Calculated properties

- TiKF2Cl2 (P4/mmm): DFT-PBEsol C13 15.13 GPa, C33 81.19 GPa, C44 12.62 GPa, largest atomic spin magnetic moment 0.746 Bohr magnetons, Poisson's ratio (Voigt–Reuss–Hill average) 0.288, isotropic aggregate VP 5.670 km s⁻¹